Simulation summary

formula  space group  case  theory  remark  unpaired electrons (charge +2)  unpaired electrons (charge +1)  unpaired electrons (charge 0)  local moment on the Re atom (charge +2, in its PAW sphere) [μB]  local moment on the Re atom (charge +1, in its PAW sphere) [μB]
In₃AlAs₄  P-43m  Re at the Al position, atomically ordered alloy  r2SCAN+rVV10  the spin is unsure  2  1  0.0  1.34  0.69